Computed values

crystal & symmetry & system & functional & remark & result \\
\hline
aqueous cleavage of the In-O bond of In(OH)2(H2O)-OSn(OH)3 (a cluster model of an oxide of In, Ga, Zn or Sn, such as IGZO or ITO) by H2O2 (keeping its O-O bond) & - & 3 further explicit waters, etchant at 1 mol/L, a path on which the metal first binds the new group & r2SCAN-D4/SMD//B3LYP-D4 & this method missed its lab check; includes the metal's uptake of water; the metal may hold too few waters; forms with a further bridge, which can be much lower, were left out & Gibbs energy of the reactant complex relative to the separated reactants (25 °C) -106.8 kJ/mol; Gibbs energy of the first transition state relative to the separated reactants (In-O forms, 25 °C) -80.4 kJ/mol; Gibbs energy of the intermediate relative to the separated reactants (with the bond whole and a new group other than water on the metal, 25 °C) -106.0 kJ/mol; Gibbs energy of the second transition state relative to the separated reactants (In-O breaks, 25 °C) -59.0 kJ/mol; Gibbs energy of the product complex relative to the separated reactants (25 °C) -76.3 kJ/mol \\
elementary step NH₃* + Cl* ⟶ NH₂* + HCl* on Cl-precovered Ru(0001) at 5.9 Cl per nm² & - & 1.02 nm² cell & RPBE//rev-vdW-DF2 & not checked against measurements & reaction energy (each species adsorbed separately) 1.51 eV \\
In-Ga-Zn oxide (amorphous, 1:4:1 metal atomic ratio) & - & Ga atom (bonded to 5 O; 2.85 Å from the defect) at interstitial H (charge -1; as H on metal; nearest metals Ga at 1.6 Å, Zn at 1.8 Å, Ga at 2.8 Å, Ga at 2.9 Å and In at 3.1 Å) & r²SCAN & not checked against measurements; a learned potential made the glass; usually not the lowest form at this charge; includes a lasting rearrangement of the glass; without the cell's charged background, about 0.2 eV higher per unit of positive charge; with the core hole its sign may differ & initial-state Ga 1s binding-energy shift (relative to its element's mean in the defect-free film) -0.23 eV; initial-state Ga 1s binding-energy shift (relative to the same atom without the defect) 0.08 eV \\
m-HfO₂ & - & S–Si defect pair (SO–SiHf), charge 0, on the O site with 4 Hf at 2.14 to 2.25 Å & r²SCAN & such values missed their lab check, which had only other elements; the frozen core may make Hf's shifts 10 to 20% too large & initial-state Hf 4f binding-energy shift from the perfect crystal (one atom 3.1 Å from the defect's centre) -0.17 eV; initial-state Hf 4f binding-energy shift from the perfect crystal (one atom 3.2 Å from the defect's centre) -0.30 eV; initial-state Hf 4f binding-energy shift from the perfect crystal (one atom 3.5 Å from the defect's centre) -0.02 eV; initial-state Hf 4f binding-energy shift from the perfect crystal (one atom 3.6 Å from the defect's centre) 0.27 eV; initial-state Hf 4f binding-energy shift from the perfect crystal (one atom 3.7 Å from the defect's centre) -0.09 eV; initial-state Hf 4f binding-energy shift from the perfect crystal (one atom 4.1 Å from the defect's centre) -0.25 eV \\
tetragonal SrTiO₃ & I4/mcm, tetragonal & substitutional Zn impurity at the Ti site (ZnTi), charge -1, spin 1/2, about C1 symmetry, nucleus: Sr with 12 O at 2.51 to 2.97 Å, 2.51 Å from the atom with the most spin & r2SCAN on HSE06 geometries & this charge is never the stable one; some of the distortion may be the host's own & quadrupole coupling eQVzz/h of ⁸⁷Sr -23.6 MHz; net spin on the atom (in its Voronoi cell) -0.003 electrons \\
near-interface interstitial H atom in the HfO₂-on-GaN(0001) stack & - & 1.0 Å into the amorphous HfO2 from interface 1, the Ga face, (0001), of GaN against HfO2, bonded to 1 O at charge +1, bonded to 2 Hf at charge -1 & HSE & one site in one model; shallow levels aren't counted & stable charge with the Fermi level at the VBM of GaN 1 e; stable charge with the Fermi level at the CBM of GaN -1 e \\
In-Ga-Zn oxide (amorphous, 1:3:6 metal atomic ratio) & - & O atom (bonded to 1 In, 1 Ga and 2 Zn; 3.11 Å from the defect) at an O vacancy (charge 0; the missing O was bonded to 3 In and 1 Zn; nearest metals In at 2.0 Å, Zn at 2.4 Å, In at 2.5 Å, In at 2.5 Å and In at 3.0 Å) & r²SCAN & such values missed their lab check; a learned potential made the glass; it may ionize in a larger cell & quadrupole coupling C_Q of ¹⁷O -2.18 MHz; field-gradient asymmetry η 0.26 \\
β-Ga₂O₃ & C2/m, monoclinic & vacancy–H defect pair (V(Ga)–Hᵢ), on the Ga site with 4 O neighbours at a mean 1.84 Å, net spin 1 μB at charge -1 and 0 μB at charge -2, in a metastable form at charge -2 & r2SCAN + one-dimensional multiphonon theory with HSE06 coupling & the host also self-traps holes; from an extrapolated curve; other routes probably dominate; near or past the s-wave limit, so it only shows fast capture; such values missed their lab check badly, and real capture can be far faster & direct multiphonon capture cross-section at 300 K (hole capture at charge -2) 3e-14 cm² \\
bare RuAl(110) & - & ordered monolayer of the thiol C6H5F9S (R-SH → RS* + ½ H2, R = 1H,1H,2H,2H-perfluorohexyl), 3.19 molecules per nm², 2 per cell & BEEF-vdW on rev-vdW-DF2 geometries & this kind of calculation missed its lab check; r2SCAN+rVV10's magnetism here may be an artefact; such changes were mostly too negative & change in work function on coating 0.36 eV \\
orthorhombic-phase (100) Hf₀.₅Zr₀.₅O₂ on top of a-Al₂O₃ & - & Zr atom (bonded to 6 O at 2.01 to 2.24 Å; 2.4 Å from the defect's centre; 1.5 Å into the orthorhombic Hf0.5Zr0.5O2 from the interface) at an O vacancy (charge +2; at the interface) in a stack & HSE & one small model of the interface; the alloy is an ordered stand-in & intrinsic-atomic-orbital (IAO) charge of Zr (ground state) 1.60 e \\
Ti(CH₃)Cl₂ adsorbed on the Si/Ti termination of Ti₅Si₃(0001) & - & - & rev-vdW-DF2 & the program warned about an electronic state & shortest bond from adsorbate Ti to surface Ti 2.64 Å; shortest bond from adsorbate Ti to surface Si 2.70 Å; shortest bond from adsorbate C to surface Ti 2.33 Å; shortest bond from adsorbate Cl to surface Ti 2.45 Å; Ti-C bond length within the adsorbate 2.21 Å; longest C-H bond length within the adsorbate 1.12 Å \\
hydroxylated α-cristobalite SiO₂(101) (single silanols, 4.9 OH/nm²) & - & band of the Si-O stretch of OH bonded to Si (mixed with the rock of CH3 bonded to C; motion of the slab's own bonds; the higher in wavenumber of 2 such; 2 modes per cell) at the reacting site after the step O-SiMe3* + ZnEt2 → O-ZnEt* + SiMe3Et (earlier: SiMe3(NMe2) binds at O-H and loses NMe2 as HNMe2), 1.6 nm² cell & rev-vdW-DF2 & such values missed their lab check in r2SCAN+rVV10; the product may have lower forms & harmonic wavenumber (intensity-weighted mean) 913 cm-1 \\
oxygen-doped BP (F-43m) with a dopant concentration of 6.7×10²⁰ atoms/cm³ (1.56% of the phosphorus replaced) & - & periodic array of neutral dopants, at the undoped r2SCAN lattice, site symmetry 3m, no spin-orbit coupling & TASK on r2SCAN geometries & not checked against measurements & shift of the valence band edge on doping (aligned at the host's cores) -0.069 eV; spectral weight kept by the valence band edge 86 %; share of the valence band edge on O 1.0 %; spin splitting of the valence band edge (minority minus majority) 0.037 eV; shift of the conduction band edge on doping (aligned at the host's cores) -0.004 eV; spectral weight kept by the conduction band edge 70 % \\
In-Ga-Zn oxide (amorphous, 1:2:1 metal atomic ratio) & - & O atom (bonded to 2 In, 1 Ga and 1 Zn; 3.78 Å from the defect) at interstitial H (charge -1; as a hydroxyl; nearest metals Ga at 2.5 Å, Ga at 2.5 Å, Ga at 2.8 Å, In at 2.8 Å and In at 3.0 Å) & r²SCAN & such values missed their lab check; a learned potential made the glass; it may ionize in a larger cell; metals trap two of the electrons, and in HSE06 such forms are almost never as stable as charge +1; includes a lasting rearrangement of the glass & quadrupole coupling C_Q of ¹⁷O -2.21 MHz; field-gradient asymmetry η 0.76 \\
GaAs:Y (F-43m, [Y] = 1.4×10²¹ cm⁻³, 6.25% of the Ga sublattice) & - & periodic array of neutral dopants, at the undoped r2SCAN lattice, no spin-orbit coupling & r²SCAN & not checked against measurements & number of free carriers per dopant in the host's bands 0.00 \\
missing N atom near the interface of amorphous Al₂O₃ with amorphous Si₃N₄ & - & 1.2 Å into the amorphous Si3N4 from interface 2, at a site bonded to 3 Si & TASK & one site in one model; a metastable level in HSE06; the defect moves or rebonds away from this site; the same calculation in HSE06 missed its lab check & transition level above valence band of amorphous Si3N4 (+1/0) 2.12 eV; transition level above valence band of amorphous Si3N4 (0/-1) 1.79 eV \\
fcc Cu Σ17(410)[001] STGB with a solute Sc atom & - & one solute atom per 0.79 nm² & GGA-PBEsol & the same calculation in r2SCAN missed its lab check & segregation energy from a substitutional site in bulk Cu (negative if bound) (most stable site) -1.49 eV \\
a-Al₂O₃/a-InGaZnO₄ stack & - & Ga atom (bonded to 3 O at 1.80 to 1.82 Å and 1 S at 2.25 Å; bonded to the added S; 1.0 Å into the amorphous InGaZnO4 from the interface) at an O vacancy with added S (charge 0; 1.6 Å into the amorphous InGaZnO4 from the interface) in a stack & HSE & one small model of the interface & intrinsic-atomic-orbital (IAO) charge of Ga (ground state) 1.00 e \\
A-La₂O₃ & - & Al–Y defect pair (AlLa–YLa), charge -1, spin 1/2, about Cs symmetry, nucleus: Y with 7 O at 2.20 to 2.99 Å and 1 Al at 3.19 Å, part of the defect and with the most spin & PBEsol on HSE06 geometries & - & net spin on the atom (in its Voronoi cell) 0.103 electrons \\
the aqueous cleavage of the Si-O bond of SiF3-OSn(OH)3 (a cluster model of a silicate of Sn) by OH⁻ & - & 3 further explicit waters, etchant at 1 mol/L, associative path & r2SCAN-D4/SMD//B3LYP-D4 & this method missed its lab check; in ωB97M-V/SMD it lies below a neighboring minimum, so is no barrier from that side; includes the metal's uptake of water; the metal may hold too few waters; forms with a further bridge, which can be much lower, were left out & Gibbs energy of the fourth transition state relative to the separated reactants (H transfer, 25 °C) -117.2 kJ/mol \\
Mo2C & Pbcn & Ca on Mo's site, rich limits set by the pure elements or spontaneous vacancies, ignoring other compounds & RPBE on r2SCAN geometries & not checked against measurements & solution energy (Mo-rich, Ca from bulk Ca) 1.90 eV; solution energy (C-rich, Ca from bulk Ca) 1.63 eV \\
monoclinic ZrO2 & P21/c & Mn on Zr's site, charge +1, spin 2, about C1 symmetry, nucleus: Zr with 7 O at 2.04 to 2.28 Å, 3.14 Å from the atom with the most spin & PBEsol on HSE06 geometries & - & net spin on the atom (in its Voronoi cell) 0.002 electrons \\
zinc-blende ZnS & F-43m & Ge on Zn's site & HSE & a charge may not be stable; the host's gap may be too narrow & transition level above valence band (+2/+1) 1.61 eV; transition level below conduction band (+2/+1) 1.77 eV; transition level above valence band (+1/0) 1.72 eV; transition level below conduction band (+1/0) 1.66 eV \\
Sn on Ga's site with added H near the interface of amorphous Al2O3 on β-Ga2O3(-201) & - & 2.3 Å into the β-Ga2O3 from interface 1 & HISS & one site in one model; shallow levels aren't counted; its depth differs with its charge & stable charge across the gap of β-Ga2O3 2 e \\
the intermediate in the aqueous cleavage of the Si-C bond of Si(OH)F2-CH2SiH3 (a cluster model of SiC or SiCO) by H3PO4 & - & 3 further explicit waters, etchant at 1 mol/L, associative path; at this point: adduct & B3LYP-D4/C-PCM & - & Si-C distance (bond to the leaving group) 1.860 Å \\
surface Si vacancy on C11b WSi₂(103) with Si/W termination & - & ideal cut & RPBE + transition-state theory with r2SCAN vibrations & the same calculation in r2SCAN missed its lab check on pure metals' adatoms; this ideal face wouldn't be stable in equilibrium; may not be converged with the cell's size & log10 of the surface mass-transport diffusivity δD in cm³/s at 100 °C (across [010], stoichiometric crystal) -45.3; log10 of the surface mass-transport diffusivity δD in cm³/s at 300 °C (across [010], stoichiometric crystal) -32.6; log10 of the surface mass-transport diffusivity δD in cm³/s at 400 °C (across [010], stoichiometric crystal) -29.0 \\
PtAl₂ & Fm-3m, cubic & fluorite-type structure, in shear on (111) along [1-10], other stresses relaxed & GGA-PBEsol & the same calculation in r2SCAN missed its lab check; in r2SCAN an instability sets in before the peak & ideal shear strength (first peak of the true stress) 2.96 GPa \\
Pd₂Si & P-62m, hexagonal & vacancy-mediated migration of Bi, on Pd's site, paired with a vacancy of Pd & r²SCAN & - & Bader charge of Bi (in the lowest state) 0.49 e; magnetic moment of Bi (in the lowest state) 0 μB; relaxation volume (in the lowest state) 13.4 Å³; shortest Bi-Pd distance (in the lowest state) 2.70 Å; shortest Bi-Si distance (in the lowest state) 2.94 Å \\
shorted thin-film capacitor of wurtzite-structured Al₀.₆₇Sc₀.₃₃N(0001) with Ti-terminated TiN(111) as top and bottom electrodes & - & 8 cation planes thick, ordered alloy with zigzag chains of the rarer cation, rock-salt TiN strained to fit the film, abrupt single-domain model, polarized from bottom to top, with one added H atom in the layer of cation plane 5 from the bottom, one per 55 Å², neutral cell & LDA on r2SCAN+rVV10 geometries & not checked against measurements; the electrode is strained by up to 5.6% & formation energy of the added H (relative to H2 at 0 K, uncorrected) 1.01 eV \\
surface-hydroxylated anatase TiO₂(001) (4.7 OH_t/nm²) & - & C atom (in C6H16N2Ti; bonded to 3 H and N; 2.2 Å above the adsorbate-free surface's top heavy atom) of the adsorbed product of the step O-H* + O-Ti(NEtMe)3* → (O)2Ti(NEtMe)2* + HNEtMe (earlier: Ti(NEtMe)4 binds at O-H and loses NEtMe as HNEtMe), coverage 0.78 per nm² & PBEsol ΔSCF on r2SCAN+rVV10 geometries & its lab check passed, but had no case like this; the real surface's full reconstruction is left out; the product may have lower forms & core-level C 1s binding energy (from the vacuum level of the adsorbate-free surface, calibrated to one measured line) 290.49 eV \\
TiN(111), with a full layer of O in the places of the next N, and H on one O in three & - & band of the antisymmetric Ti-O stretch of O bonded to Si and three Ti (2 modes per cell) at the reacting site after the step O-H* + SiMe3(NMe2) → O-SiMe3* + HNMe2, 0.9 nm² cell & GGA-PBEsol & an idealized termination; the product may have lower forms & mean length of the stretching bonds 2.167 Å \\
In_i in a-SiCN:H ([H] = 21 at.%) & - & charge +1, mean over cells & r²SCAN & the glass is a bond-switching model & Bader charge of In (at the transition state of migration) 0.79 e; net spin moment (at the transition state of migration) 0.0 μB; distance from In to its nearest atom (at the transition state of migration) 2.09 Å; strain energy of the glass (at the transition state of migration) 0.37 eV \\